Computed values

Q: What does PET-OMat-S (machine-learned potential) give for W₃Au (space group Fm-3m, #225) (remark: doubtful: the cell and its end members may not have kept one structure)?
A: The ΔH_mix from the Im-3m end members Au and W is 528.7 meV/atom.